DFT results

| Crystal | Symmetry | Theory | Remark | Electron band mass [m₀] |
|---|---|---|---|---|
| Al2 Mg1 O6 Sn1 | R3 | LDA | - | 0.38 |
| Hg2 S1 Se4 Zn3 | R3m | r²SCAN | - | 0.06 |
| O6 Pb1 Sr2 Zr1 | R3 | WC | - | 0.50 |
| Cd6 S4 Se1 Te1 | P3m1 | r²SCAN | doubtful: the gap is so narrow that the bands may be inverted | 0.11 |
| Na2SrPbBr6 | R3 | r2SCAN+rVV10+SOC | doubtful | 3.31 |
| Cd1 Cu2 S1 Se2 Si1 Te1 | Cm | optB86b-vdW | - | 0.09 |
| Li2CN2 (lithium cyanamide) | I4/mmm | GGA-PBEsol | - | 0.74 |
| As1 Ba2 In1 O6 | Fm-3m | HISS+SOC | - | 0.23 |
| Mg5 S4 Se1 | I4/mmm | GGA-PBEsol | doubtful | 0.33 |
| Sc3InGaN5 | R3m | r²SCAN | - | 0.56 |
| S3 Se1 Si2 | C2 | r²SCAN | doubtful | 0.50 |
| Ag2 S1 Se3 Y2 | Cm | r²SCAN | - | 0.81 |
| ZrTa3O6 | R-3 | GGA-PBEsol | - | 2.32 |
| MgCdHf2O6 | Amm2 | r²SCAN | - | 0.44 |
| Ag2 Cu1 P1 S4 | I-4 | SCAN+rVV10 | - | 0.23 |
| Br5 Ga1 Li4 | I4/m | LAK | - | 0.41 |
| Ba3SiS5 | I4/mcm | HSE | - | 1.27 |
| O2 Sc2 Se1 | P-3m1 | WC | - | 0.72 |
| Cu3 S2 Te2 V1 | Cmm2 | LDA+U | doubtful | 1.59 |
| Al6BAs7 | R3m | TASK | - | 0.13 |
| YAsV2O8 | I-4m2 | vdW-DF3-opt2 | - | 1.51 |
| Ge1 O8 Pb1 Si2 | Immm | HSE | - | 0.29 |
| Hg2 Pb2 Se3 Te1 | P3m1 | r²SCAN | - | 0.16 |
| Ca1 I1 In1 O6 | P312 | GGA-PBEsol | - | 0.47 |
| Br1 Cl5 Cs2 Ge1 | I4mm | r2SCAN+D3(BJ) | - | 0.70 |
| Bi1 O5 Ta1 | P4/n | optB88-vdW | - | 0.50 |
| Ga3 In1 P3 Sb1 | Amm2 | HSE | - | 0.11 |
| NiC2N2Se2 | C2/m | AM05+U+SOC | doubtful | 1.33 |
| In1 O7 Ti2 Tl1 | C2 | N12 | - | 1.16 |
| Bi1 La1 Rb2 S2 Te2 | P2/m | vdW-DF3-opt1 | doubtful | 0.24 |
| Cu1 S1 Se2 Sn1 Y1 | Cc | GGA-PBEsol | - | 0.47 |
| As2 C1 Rb2 | C2/m | MVS | doubtful | 1.22 |